Au2K6S3Se in R3 by WC (remark: doubtful: it includes the strain energy of another functional's geometry) => formation energy per atom -0.96 eV/atom
SiTi6Zn in Pm-3 by HSE06 => formation energy per atom -0.24 eV/atom